DFT results

| crystal | system | functional | remark | +1/0 CTL referenced to the VBM of amorphous InGaZnO₄ [eV] |
|---|---|---|---|---|
| defect complex of N_O and H near the interface of amorphous SiO₂ on amorphous InGaZnO₄ | distance from interface 1 into the amorphous InGaZnO₄: 3.0 Å | TASK | one site in one model; a metastable level in HSE06; the glass itself may hold the carrier; the passivant doesn't stay bonded at the defect; the same calculation in HSE06 missed its lab check | 0.71 |